First-principles data

Calculations on SiF4/NiSi(010), clean surface, Pnma setting (b shortest) (non-dissociative adsorption, θ = 0.89 nm⁻²) with r²SCAN+rVV10 (remark: the thin slab distorts; the surface is metastable, as it has a lower form; at best metastable, as a reacted form is lower in r2SCAN+rVV10) yield a shortest nonbonded distance from F of the adsorbed species to Ni of the substrate surface of 2.78 Å and a largest adsorption-induced change in Si-F bond length of 0.008 Å.